{"compound": "Al adatom on the Se side of free-standing monolayer Janus 2H-WSSe", "method": "rev-vdW-DF2", "remark": "not checked against measurements", "binding energy of the free neutral atom to the sheet (positive if bound) [eV]": 1.00}
{"compound": "Cl_ad on free-standing ML SnO", "method": "r²SCAN+rVV10", "remark": "not checked against measurements", "binding energy of the free neutral atom to the sheet (positive if bound) [eV]": 2.10}
{"compound": "N adatom on freestanding monolayer 1T-HfSe2", "method": "hybrid DFT (HSE06)", "remark": "the same atoms are lower as another defect; not checked against measurements", "binding energy of the free neutral atom to the sheet (positive if bound) [eV]": 1.48}
{"compound": "Mn interstitial within a freestanding 2H-MoTe2 monolayer", "method": "r²SCAN+rVV10", "remark": "not checked against measurements", "binding energy of the free neutral atom to the sheet (positive if bound) [eV]": 2.46}